Task: estimate the r²SCAN result for Cu_Mg in MgZnS2 (P-4m2) (1 in 8).
Answer: ΔE_sub 3.41 eV

Task: estimate the HSE06 result for P_B in NbPtB (Cmcm) (1 in 10).
Answer: ΔE_sub 0.82 eV

Task: estimate the r2SCAN+D3(BJ)-ATM result for S substituting for O (site 2 of 2) in 9R-BaRuO3 (R-3m) (1 in 18) (remark: doubtful: it includes the strain energy of another functional's geometry).
Answer: ΔE_sub 2.35 eV

Q: What does GGA-PBEsol give for Au_Pt (site 4 of 4) in La7RuPt4 (Cm) (1 in 12)?
A: The ΔE_sub is 0.81 eV.

Task: estimate the GGA-PBEsol result for Al_Pb in PbO2 (Pnma) (1 in 8).
Answer: ΔE_sub -2.71 eV

Q: What does HSE06 give for Cu_Au in AuAg3 (I4/mmm) (1 in 8)?
A: The ΔE_sub is 0.45 eV.

Task: estimate the r²SCAN result for Fe_Ru in TiTa3RuCo7 (R3m) (1 in 4) (remark: doubtful).
Answer: ΔE_sub 0.41 eV

Task: estimate the HSE06 result for Se_O in BaLaO (P4/nmm) (1 in 8) (remark: doubtful: a reported test of magnetic order or of stability may not show what is said of it).
Answer: ΔE_sub 1.88 eV